La₄CuZn (space group P4/mmm) was studied in PBEsol, where its V/N equals 27 A^3/atom.
Within PET-OMat-S (machine-learned potential), SrNi₂Ga₂ (space group Fddd) is found to have a V/N of 19 A^3/atom.
AuAlGeSe₄ (space group C2) was studied in PET-MAD-S 1.6 (machine-learned potential), where its V/N equals 25 A^3/atom.
Within PBEsol, Cr₄Ga (space group I4/m) is found to have a V/N of 12 A^3/atom.
Within MACE-MPA-0 (machine-learned potential), NbWPtAl3 (space group R3m) is found to have a V/N of 15 A^3/atom.
IrAl₆Si₂ (space group P-62m) was studied in PBEsol, where its V/N equals 16 A^3/atom.
GeSbTe3 (space group C2/m) was studied in PET-OMat-S (machine-learned potential), where its V/N equals 31 A^3/atom.
Within r2SCAN, Sc₄Cr₂MnReC₂Si₄ (space group P1) (remark: doubtful) is found to have a V/N of 15 A^3/atom.
Within PET-MAD-S 1.6 (machine-learned potential), NbPtAu (space group Cmcm) is found to have a V/N of 17 A^3/atom.
Within r2SCAN+D3(BJ), NbS2 (space group R-3m) is found to have a V/N of 20 A^3/atom.
IrNiSe4 (space group C2/m) was studied in rVV10, where its V/N equals 20 A^3/atom.
BaAg₂Bi₂ (space group P4/nmm) was studied in SevenNet-0 (machine-learned potential), where its V/N equals 30 A^3/atom.
Within r2SCAN, Ge2Sn2SeTe3 (space group P4mm) is found to have a V/N of 29 A^3/atom.
Within PET-OMat-S (machine-learned potential), Hf₆CrSn₂ (space group P-62m) is found to have a V/N of 21 A^3/atom.
Pt₂CoCu₄ (space group C2/m) was studied in EAM (force field), where its V/N equals 12 A^3/atom.
zirconium disulphide (ZrS₂) (space group R-3m) was studied in rev-vdW-DF2, where its V/N equals 23 A^3/atom.
Within r2SCAN+D3(BJ), MgZn₄Se₄Te (space group Cm) is found to have a V/N of 24 A^3/atom.
Within vdW-DF-cx, KOsOBr₄ (space group C2/m) (remark: doubtful) is found to have a V/N of 25 A^3/atom.
Within SevenNet-l3i5 (machine-learned potential), Rh₃Cu₅ (space group Cmmm) is found to have a V/N of 13 A^3/atom.
Ru₂PtCuAl₂ (space group Cmmm) was studied in MACE-MPA-0 (machine-learned potential), where its V/N equals 14 A^3/atom.
Zr3Co2PtAl3 (space group P-62m) was studied in r2SCAN, where its V/N equals 16 A^3/atom.
TmS (space group Fm-3m) was studied in r2SCAN, where its V/N equals 21 A^3/atom.
Within r2SCAN, Cd4SeSPo2 (space group I-4) is found to have a V/N of 32 A^3/atom.
Within r2SCAN, Cu4MnTe4 (space group I-42m) is found to have a V/N of 23 A^3/atom.